Calculated properties

Compound; System; Method; Remark; Result
Si(111):H (one H per top Si atom) after 5.2 nm⁻² of the H is displaced by Br; 1.15 nm² cell; r2SCAN+rVV10; -; "average Bader charge, before surface modification, on surface Si atoms that receive 1 added Br 0.67 e; mean Bader charge of surface Si bonded to 1 added Br, after modification 0.56 e; mean Si–Si back-bond length before modification, for back bonds that stay intact, surface Si bonded to 1 of the added Br 2.346 Å; average backbond length to Si after the modification for surface Si bound to 1 of the added Br (intact backbonds only) 2.347 Å"
0.25 ML O(hcp)-(2×2)/Ru(0001) + 4.0 Cl(ads) per nm²; 1.01 nm² cell; r2SCAN+rVV10; a rebuilt layer, which a real surface needn't reach; "average Bader charge, before surface modification, on surface Ru atoms that receive 1 added Cl 0.20 e; mean Bader charge of surface Ru bonded to 1 added Cl, after modification 0.25 e; mean bond length before surface modification of the Ru–O and Ru–Ru backbonds that stay unbroken (surface Ru that binds 1 of the added Cl atoms) 2.633 Å; average intact back-bond distance to O and Ru on the modified surface, for surface Ru coordinated by 1 added Cl 2.623 Å"
initially clean amorphous InGaZnO4 after adsorption of 12.0 HF/nm²; 1.16 nm² cell; r2SCAN+rVV10; "a rebuilt layer, which a real surface needn't reach; one patch of a glass that a learned potential made"; "average Bader charge, before surface modification, on surface Ga atoms that receive 2 added F 1.94 e; mean Bader charge of surface Ga bonded to 2 added F, after modification 2.06 e; pre-modification average Ga–O back-bond distance (bonds that remain unbroken) at surface Ga sites that bind 2 added F 1.855 Å; ⟨d(Ga–O)⟩ of the intact back bonds after modification for surface Ga bonded to 2 of the added F atoms 1.898 Å"
a rearranged form of amorphous Al2O3 with F, after replacing 1.8 O per nm² by 2 F each; 1.11 nm² cell; r2SCAN+rVV10; "a rebuilt layer, which a real surface needn't reach; one patch of a glass that a learned potential made"; "average Bader charge, before surface modification, on surface Al atoms that receive 1 added F 2.60 e; mean Bader charge of surface Al bonded to 1 added F, after modification 2.61 e; mean bond length before surface modification of the Al–F and Al–O backbonds that stay unbroken (surface Al that binds 1 of the added F atoms) 1.827 Å; mean interatomic distance along the retained back-bonds between surface Al bound to 1 newly introduced F and its F and O neighbours, following modification 1.811 Å"